Computed values

dielectric-dependent PBE0 gives the amorphous Ta₀.₈Nd₀.₂O₂.₃/4H-SiC heterojunction (remark: a learned potential made the glass; 4f levels left out) a theoretical E_g of the dielectric of 5.635 eV.
r²SCAN predicts that interfacial sulfur impurity on germanium lattice sites, NiGe(101) on Ge(111) (0.9×10¹⁴ atoms/cm²) (remark: an idealized interface; this method failed its lab check) has an interfacial segregation energy (Ge bulk reference) of -3.02 eV, a dopant energy at the interface relative to that in bulk NiGe of -1.53 eV and a ΔΦ_Bn (doped − undoped) of -0.05 eV.
r2SCAN+rVV10 with HSE06 band edges predicts that monolayer antimonene supported on Au (110) (remark: this method failed a lab check: a barrier's change between two contacts, against spectra) has an n-SBH of 0.751 eV and a p-SBH of 0.718 eV.
r2SCAN+rVV10 predicts that Ti₂AlN (101̄0)/Ti₂GaC (101̄0) has a separation work of 4.43 J/m^2, a shortest interatomic distance across the interface of 2.07 Å and a junction contact potential of -0.04 eV.
r2SCAN+rVV10 with HSE06 band edges predicts that a film of Pd (111) on orthorhombic perovskite-structured NaTaO₃ (120) has an n-SBH of 1.04 eV.
r2SCAN with HSE06 band edges predicts that MnSi on Ge(111) has an n-SBH of 0.61 eV and a p-SBH of 0.05 eV.
r2SCAN+rVV10 with HSE06 band edges predicts that a Sr₃SnO (111)/YOF (0001) stack (remark: this method failed a lab check: a barrier's change between two metals on one substrate) has an n-SBH of 1.12 eV and a p-SBH of 5.54 eV.
r2SCAN+rVV10 with HSE06 band edges gives a PdCoO₂ (011̄2)/CuRhO₂ (101̄1) stack (remark: this method failed a lab check: a barrier's change between two metals on one substrate) an n-SBH of 1.29 eV and a p-SBH of 1.00 eV.